Simulation summary

* Si vacancy near the interface of nitrided SiO2 on Si0.75Ge0.25(110) strained to Si, depth in Si0.75Ge0.25 = 8.5 Å relative to interface 1, first-shell neighbours 3×Ge, 1×Si: r²SCAN (remark: one site in one model; shallow levels aren't counted) lowest-energy charge state with the Fermi level at the Si0.75Ge0.25 valence band edge 0.00 e, q (E_F at Si0.75Ge0.25 CBM) -1 e